Computed values

Formula, Symmetry, Case, Method, Phonon-limited resistivity at 300 K [μΩ cm]
rhombohedral Hf₂TaV₃N₆, #155, -, DFT (r2SCAN), 82
orthorhombic TaMoCN, #31, -, DFT (r2SCAN), 47
orthorhombic LaRh₂Pt₃, #65, -, DFT-PBEsol, 20
trigonal Mo₃TiC₂Ge₂, #156, with the lattice vectors of Nb₃TiC₂Ge₂, DFT-PBEsol, 35
tetragonal W₄MoAl, #123, -, DFT-PBEsol, 81
La2PdCu, Amm2, -, DFT (r2SCAN), 60
ZrAu5Sb, P4/mmm, on the lattice of ZrPt5Sb, DFT-PBEsol, 19
rhombohedral BaAgCuZn, #160, -, DFT-PBEsol, 23
orthorhombic PdPtSi₂, #26, with the lattice vectors of CoPtSi₂, DFT (r2SCAN), 14
cubic LiAg₂Si, #225, with the lattice vectors of LiCu₂Si, DFT (r2SCAN), 3
hexagonal IrCu₃, #187, -, DFT-PBEsol, 9
HfCu4Ga, F-43m, -, DFT (r2SCAN), 58
rhombohedral Sr₂CuGa, #160, -, DFT (r2SCAN), 46
tetragonal TiVAl₆, #123, -, DFT-PBEsol, 20
orthorhombic Hf₃CN₂, #71, with the lattice vectors of Ti₃CN₂, DFT (r2SCAN), 6
tetragonal YPt₃P, #107, -, DFT (r2SCAN), 24